BaAuZn2Ga (I4mm) / r2SCAN / reflectance at a wavelength of 450 nm 64 % / reflectance at a wavelength of 550 nm 67 % / reflectance at a wavelength of 633 nm 65 % / reflectance at a wavelength of 650 nm 64 %
Pd₆Sr₂As₃ (P-62m) / r2SCAN / plasma frequency 2.71 eV / √⟨v_F²⟩ 4.94 ×10⁵ m/s / λ × ρ_0 34.1 ×10⁻¹⁶ Ω m² / lowest plasma frequency ω_p 2.51 eV / Drude plasma energy (maximum over directions) 3.06 eV / ρλ along the most favorable axis 24.1 ×10⁻¹⁶ Ω m²
MoTa₃ (P4/nmm) / r2SCAN / average imaginary part of the interband relative permittivity (800–2500 nm) 26
Zn₂RhLa₈ (C2/m) / r2SCAN / ε″ (interband, 0.5 eV) 75 / ε″ (interband, 0.75 eV) 63 / ε″ (interband, 1 eV) 52 / ε″ (interband, 1.25 eV) 43 / ε″ (interband, 1.5 eV) 36 / ε″ (interband, 2 eV) 23
AuSbAs₂ (R3m) / r2SCAN / optical absorption per unit volume of a small spherical particle in water between 400 and 700 nm 4.5 μm²/μm³ / optical absorption per unit volume of a small spherical particle in water between 700 and 1350 nm 1.1 μm²/μm³
Sn₂Nb₂ZrHf (I4mm) / r2SCAN / incompressibility 133 GPa
NiCaNa (P-3m1) / r2SCAN / average volume per atom 30 Å³/atom
Pd₂LaSi (Pnma) / r2SCAN / optical absorption per unit volume of a small spherical particle in water between 400 and 700 nm 16 μm²/μm³ / optical absorption per unit volume of a small spherical particle in water between 700 and 1350 nm 4.5 μm²/μm³